At the DFT (r2SCAN) level, Fe6CoAl (R-3m) shows a formation enthalpy of -0.1 eV/atom.
At the r²SCAN+rVV10 level, calcite-type scandium borate (R-3c, no. 167) shows a formation enthalpy of -3.3 eV/atom.
At the r²SCAN+rVV10 level, Ag2CuSbSe4 (I-4) shows a formation enthalpy of -0.2 eV/atom.
At the DFT (r2SCAN) level, AlHf4C3 (P63/mmc, no. 194) shows a formation enthalpy of -1.0 eV/atom.
At the DFT (r2SCAN) level, rubidium calcium hydride (RbCaH3) (Pm-3m, no. 221) shows a formation enthalpy of -0.5 eV/atom.
According to r²SCAN+rVV10, GdICl2 (C2/m) has a formation enthalpy of -2.3 eV/atom.
At the DFT (r2SCAN) level, Al18Ni9CoMn8 (C2/m, no. 12) shows a formation enthalpy of -0.5 eV/atom.
According to DFT (r2SCAN), Co2USi2 (I4/mmm, no. 139) has a formation enthalpy of -0.6 eV/atom.
At the r²SCAN+rVV10 level, HfGe2O6 (P42/mnm, no. 136) shows a formation enthalpy of -2.5 eV/atom.
According to DFT (r2SCAN), Ba3RuO7 (P4/mbm) has a formation enthalpy of -2.0 eV/atom.
At the DFT (r2SCAN) level, hafnium lead carbide MAX phase shows a formation enthalpy of -0.7 eV/atom.
According to DFT (r2SCAN), Ti5Al2Mg2O15 (C2/m, no. 12) has a formation enthalpy of -3.2 eV/atom.